Mg3CdTe4 (P-43m), B on Te's site, an ordered alloy by DD-RSH-CAM => nearest-neighbour B–Te distance, charge state +5 2.19 Å, off-centre displacement of the B atom at charge +5 3.33 Å, nearest-neighbour B–Te distance, charge state +4 2.28 Å, off-centre displacement of the B atom at charge +4 2.94 Å, nearest-neighbour B–Te distance, charge state +3 2.20 Å, off-centre displacement of the B atom at charge +3 2.88 Å